Computed values

1. ScNiCuSn (F-43m, no. 216): r²SCAN plasma frequency 3.87 eV, rms Fermi velocity 4.96 ×10⁵ m/s, resistivity times mean free path 16.5 ×10⁻¹⁶ Ω m²
2. YSc2B6 (P6/mmm, no. 191): r²SCAN plasma frequency 5.10 eV, rms Fermi velocity 6.12 ×10⁵ m/s, resistivity times mean free path 12.1 ×10⁻¹⁶ Ω m², lowest plasma frequency 4.99 eV, highest plasma frequency 5.15 eV, resistivity times mean free path along best axis 11.6 ×10⁻¹⁶ Ω m²
3. LaNi2Rh (R-3m, no. 166): r²SCAN plasma frequency 2.38 eV, rms Fermi velocity 2.17 ×10⁵ m/s, resistivity times mean free path 22.4 ×10⁻¹⁶ Ω m², lowest plasma frequency 2.36 eV, highest plasma frequency 2.42 eV, resistivity times mean free path along best axis 21.6 ×10⁻¹⁶ Ω m²
4. La2Pt6As (C2/m, no. 12): r²SCAN plasma frequency 3.29 eV, rms Fermi velocity 4.68 ×10⁵ m/s, resistivity times mean free path 22.7 ×10⁻¹⁶ Ω m², lowest plasma frequency 2.97 eV, highest plasma frequency 3.84 eV, resistivity times mean free path along best axis 16.9 ×10⁻¹⁶ Ω m²
5. Ba2Ca3Si7 (P-62m): r²SCAN plasma frequency 2.35 eV, rms Fermi velocity 4.74 ×10⁵ m/s, resistivity times mean free path 43.7 ×10⁻¹⁶ Ω m², lowest plasma frequency 0.98 eV, highest plasma frequency 3.83 eV, resistivity times mean free path along best axis 17.1 ×10⁻¹⁶ Ω m²
6. Cr2Te2BrCl (Pmm2, no. 25): r2SCAN+rVV10 plasma frequency 1.54 eV, rms Fermi velocity 3.20 ×10⁵ m/s, resistivity times mean free path 80.6 ×10⁻¹⁶ Ω m², lowest plasma frequency 0.31 eV, highest plasma frequency 2.02 eV, resistivity times mean free path along best axis 37.3 ×10⁻¹⁶ Ω m²
7. Ta6V3Ni3C2 (Imm2, no. 44): r²SCAN plasma frequency 1.31 eV, rms Fermi velocity 1.08 ×10⁵ m/s, resistivity times mean free path 33.9 ×10⁻¹⁶ Ω m², lowest plasma frequency 1.14 eV, highest plasma frequency 1.42 eV, resistivity times mean free path along best axis 28.6 ×10⁻¹⁶ Ω m²
8. Ce3PdPt2InSn2 (Amm2): r²SCAN plasma frequency 1.79 eV, rms Fermi velocity 2.06 ×10⁵ m/s, resistivity times mean free path 38.4 ×10⁻¹⁶ Ω m², lowest plasma frequency 1.23 eV, highest plasma frequency 2.44 eV, resistivity times mean free path along best axis 22.8 ×10⁻¹⁶ Ω m²
9. ThIrGa (P-62m, no. 189): r²SCAN plasma frequency 3.13 eV, rms Fermi velocity 3.71 ×10⁵ m/s, resistivity times mean free path 19.2 ×10⁻¹⁶ Ω m², lowest plasma frequency 2.89 eV, highest plasma frequency 3.56 eV, resistivity times mean free path along best axis 14.5 ×10⁻¹⁶ Ω m²
10. Y6As2PSe3 (C2/m, no. 12): r²SCAN plasma frequency 4.00 eV, rms Fermi velocity 6.66 ×10⁵ m/s, resistivity times mean free path 21.4 ×10⁻¹⁶ Ω m², lowest plasma frequency 3.50 eV, highest plasma frequency 4.26 eV, resistivity times mean free path along best axis 19.3 ×10⁻¹⁶ Ω m²
11. La2TaPt3Si4 (P-4m2): r²SCAN plasma frequency 3.24 eV, rms Fermi velocity 4.52 ×10⁵ m/s, resistivity times mean free path 26.0 ×10⁻¹⁶ Ω m², lowest plasma frequency 1.46 eV, highest plasma frequency 3.83 eV, resistivity times mean free path along best axis 19.7 ×10⁻¹⁶ Ω m²
12. Ni3S (C2, no. 5): r²SCAN plasma frequency 2.46 eV, rms Fermi velocity 1.89 ×10⁵ m/s, resistivity times mean free path 17.6 ×10⁻¹⁶ Ω m², lowest plasma frequency 2.22 eV, highest plasma frequency 2.68 eV, resistivity times mean free path along best axis 15.9 ×10⁻¹⁶ Ω m²
13. HfTiMnRh (F-43m, no. 216): r²SCAN plasma frequency 2.44 eV, rms Fermi velocity 3.96 ×10⁵ m/s, resistivity times mean free path 35.4 ×10⁻¹⁶ Ω m²
14. V2Ni3Si (R-3m, no. 166): r²SCAN plasma frequency 2.68 eV, rms Fermi velocity 1.81 ×10⁵ m/s, resistivity times mean free path 13.7 ×10⁻¹⁶ Ω m², lowest plasma frequency 1.53 eV, highest plasma frequency 3.09 eV, resistivity times mean free path along best axis 10.6 ×10⁻¹⁶ Ω m²
15. A15 Nb3Pb: r²SCAN plasma frequency 3.28 eV, rms Fermi velocity 2.27 ×10⁵ m/s, resistivity times mean free path 11.7 ×10⁻¹⁶ Ω m², spin polarisation of current -13 %
16. Hf3V8In (R3m, no. 160): r²SCAN plasma frequency 2.31 eV, rms Fermi velocity 1.94 ×10⁵ m/s, resistivity times mean free path 20.4 ×10⁻¹⁶ Ω m², lowest plasma frequency 2.09 eV, highest plasma frequency 2.41 eV, resistivity times mean free path along best axis 19.0 ×10⁻¹⁶ Ω m²
17. Sc4AuPSe2 (P2/m, no. 10): r²SCAN plasma frequency 2.77 eV, rms Fermi velocity 3.35 ×10⁵ m/s, resistivity times mean free path 22.7 ×10⁻¹⁶ Ω m², lowest plasma frequency 2.59 eV, highest plasma frequency 2.97 eV, resistivity times mean free path along best axis 20.5 ×10⁻¹⁶ Ω m²
18. LaNiPtGa2 (P4/nmm, no. 129): r²SCAN plasma frequency 4.04 eV, rms Fermi velocity 4.53 ×10⁵ m/s, resistivity times mean free path 14.6 ×10⁻¹⁶ Ω m², lowest plasma frequency 2.54 eV, highest plasma frequency 4.62 eV, resistivity times mean free path along best axis 11.4 ×10⁻¹⁶ Ω m²
19. TaPd6In (P4/mmm, no. 123): r²SCAN plasma frequency 2.46 eV, rms Fermi velocity 5.62 ×10⁵ m/s, resistivity times mean free path 49.2 ×10⁻¹⁶ Ω m², lowest plasma frequency 2.44 eV, highest plasma frequency 2.48 eV, resistivity times mean free path along best axis 49.0 ×10⁻¹⁶ Ω m²
20. Nb4Mo2Al3C3 (C2/c, no. 15): r²SCAN plasma frequency 3.61 eV, rms Fermi velocity 4.60 ×10⁵ m/s, resistivity times mean free path 18.4 ×10⁻¹⁶ Ω m², lowest plasma frequency 2.19 eV, highest plasma frequency 4.20 eV, resistivity times mean free path along best axis 14.3 ×10⁻¹⁶ Ω m²
21. GeIrS3 (P2_1/m, no. 11): r2SCAN+rVV10 plasma frequency 1.85 eV, rms Fermi velocity 3.13 ×10⁵ m/s, resistivity times mean free path 47.5 ×10⁻¹⁶ Ω m², lowest plasma frequency 1.50 eV, highest plasma frequency 2.24 eV, resistivity times mean free path along best axis 33.7 ×10⁻¹⁶ Ω m²
22. RbPtGe2 (Cmcm, no. 63): r²SCAN plasma frequency 3.82 eV, rms Fermi velocity 6.22 ×10⁵ m/s, resistivity times mean free path 22.8 ×10⁻¹⁶ Ω m², lowest plasma frequency 1.98 eV, highest plasma frequency 4.85 eV, resistivity times mean free path along best axis 14.4 ×10⁻¹⁶ Ω m²
23. Sc3TaFe8 (P3m1, no. 156): r²SCAN plasma frequency 2.17 eV, rms Fermi velocity 2.96 ×10⁵ m/s, resistivity times mean free path 34.4 ×10⁻¹⁶ Ω m², lowest plasma frequency 2.07 eV, highest plasma frequency 2.22 eV, resistivity times mean free path along best axis 33.0 ×10⁻¹⁶ Ω m²
24. ZrPd5Al (P4/mmm, no. 123): r²SCAN plasma frequency 4.06 eV, rms Fermi velocity 7.88 ×10⁵ m/s, resistivity times mean free path 24.0 ×10⁻¹⁶ Ω m², lowest plasma frequency 3.31 eV, highest plasma frequency 4.39 eV, resistivity times mean free path along best axis 20.7 ×10⁻¹⁶ Ω m²
25. Mg2IrAu (P4/mmm): r²SCAN plasma frequency 5.94 eV, rms Fermi velocity 8.10 ×10⁵ m/s, resistivity times mean free path 12.5 ×10⁻¹⁶ Ω m², lowest plasma frequency 3.47 eV, highest plasma frequency 6.85 eV, resistivity times mean free path along best axis 9.43 ×10⁻¹⁶ Ω m²
26. ZnAl5S8 (F-43m): r²SCAN plasma frequency 3.17 eV, rms Fermi velocity 6.47 ×10⁵ m/s, resistivity times mean free path 32.0 ×10⁻¹⁶ Ω m²
27. LaYAgIn (F-43m, no. 216): r²SCAN plasma frequency 2.10 eV, rms Fermi velocity 2.35 ×10⁵ m/s, resistivity times mean free path 31.2 ×10⁻¹⁶ Ω m²
28. YScRu4 (F-43m): r²SCAN plasma frequency 4.06 eV, rms Fermi velocity 3.69 ×10⁵ m/s, resistivity times mean free path 12.3 ×10⁻¹⁶ Ω m², spin polarisation of current -26 %
29. Cu3Ti8S16 (C2/m, no. 12): r²SCAN plasma frequency 2.24 eV, rms Fermi velocity 2.83 ×10⁵ m/s, resistivity times mean free path 30.0 ×10⁻¹⁶ Ω m², lowest plasma frequency 1.42 eV, highest plasma frequency 2.66 eV, resistivity times mean free path along best axis 21.2 ×10⁻¹⁶ Ω m²
30. Ca2YbCu2O4Br2 (I4/mmm, no. 139): r2SCAN+U+rVV10 plasma frequency 1.52 eV, rms Fermi velocity 1.28 ×10⁵ m/s, resistivity times mean free path 70.9 ×10⁻¹⁶ Ω m², lowest plasma frequency 0.07 eV, highest plasma frequency 1.86 eV, resistivity times mean free path along best axis 47.5 ×10⁻¹⁶ Ω m²
31. Ba3Mg9Zn2 (Immm, no. 71): r²SCAN plasma frequency 3.09 eV, rms Fermi velocity 4.29 ×10⁵ m/s, resistivity times mean free path 23.9 ×10⁻¹⁶ Ω m², lowest plasma frequency 2.90 eV, highest plasma frequency 3.36 eV, resistivity times mean free path along best axis 21.1 ×10⁻¹⁶ Ω m²
32. Ni4Au2Ge7 (C2/m, no. 12): r²SCAN plasma frequency 4.12 eV, rms Fermi velocity 5.95 ×10⁵ m/s, resistivity times mean free path 19.0 ×10⁻¹⁶ Ω m², lowest plasma frequency 2.56 eV, highest plasma frequency 5.47 eV, resistivity times mean free path along best axis 11.9 ×10⁻¹⁶ Ω m²